{"compound": "polonium dioxide (PoO2)", "space_group": "Fm-3m, No. 225", "system": "F_O defect", "method": "DFT-HSE06", "E(+1/0) - E_VBM [eV]": 2.58, "E_CBM - E(+1/0) [eV]": 0.00}
{"compound": "CuC5N2H5I (121)", "space_group": "P-1, No. 2", "system": "top layer H, then I, from the bulk band edges", "method": "r²SCAN+rVV10", "ionization energy [eV]": 5.0}
{"compound": "pyrite-type GeN2", "method": "DFT-r2SCAN", "volume [A^3/atom]": 9}
{"compound": "Ni3Fe4P6O24 (01-1)", "space_group": "P-1, No. 2", "system": "top layer O (out of NiO2), then NiO (out of NiO2) and PO2", "method": "r²SCAN+U", "surface energy [J m⁻²]": 0.8}
{"compound": "ULi4O5", "space_group": "I4/m, No. 87", "system": "N_O defect, Wyckoff 2b, (x, y, z) = (0, 0, 0.5)", "method": "r²SCAN with HSE06 band edges", "FWHM at room temperature of the luminescence from electron capture by a centre of charge 0 [eV]": 0.58}
{"compound": "2H-AgCoO2", "space_group": "P63/mmc", "system": "(10-10) surface, ending in AgO2 over 2 Co", "method": "r²SCAN+U", "outward displacement of the outermost Ag atoms relative to the slab centre [Å]": 0.06, "outward displacement of the outermost O atoms relative to the slab centre [Å]": -0.10}
{"compound": "MnYSi (001)", "space_group": "P4/nmm, No. 129", "system": "top layer Y, then Si", "method": "DFT-r2SCAN", "magnetic moment within the atomic spheres of the uppermost Mn atoms [μ_B]": 3.42}
{"compound": "Ta3SiC2", "space_group": "P63/mmc", "system": "(10-10) surface, ending in 0.5 Si (out of TaSi) over Ta (out of TaC), C (out of TaC), TaSi0.5 (out of TaSi) and TaC", "method": "DFT-r2SCAN", "direction-averaged surface stress (tensile positive) [N/m]": 2.8}
{"compound": "MoW3 (110)", "space_group": "Fm-3m, No. 225", "system": "top layer MoW3, then MoW3", "method": "DFT-r2SCAN", "direction-averaged surface stress (tensile positive) [N/m]": 4.1}
{"compound": "Li15Pd4", "space_group": "I-43d", "system": "dilute Mg solute", "method": "DFT-r2SCAN", "remark": "it replaces Li; with a chemical potential of -0.05 eV for the replaced atom", "solution energy E_sol (elemental solute reference) [eV]": -0.31}
{"compound": "Fe2Na4O5 (10-2)", "space_group": "P21/c, No. 14", "system": "top layer O, then Na2FeO", "method": "r²SCAN+U", "calculated energy gap at the surface [eV]": 1.93}
{"compound": "wurtzite gallium nitride", "space_group": "P63mc, No. 186", "system": "Be_Ga-P_N complex", "method": "DFT-HSE06", "remark": "Be_Ga–P_N can rearrange into a lower defect", "binding energy of the complex for (Be_Ga–P_N)^{+1} from Be_Ga^{0} + P_N^{+1} (positive = bound) [eV]": 1.79, "binding energy of the complex for (Be_Ga–P_N)^{0} from Be_Ga^{0} + P_N^{0} (positive = bound) [eV]": 1.15, "binding energy of the complex for (Be_Ga–P_N)^{-1} from Be_Ga^{-1} + P_N^{0} (positive = bound) [eV]": 0.41}